Simulation summary

Formula; Space group; Method; Bulk modulus [GPa]
FeCo2Pb; Fm-3m; GGA-PBEsol; 162
LuF3; P63/m; r²SCAN; 85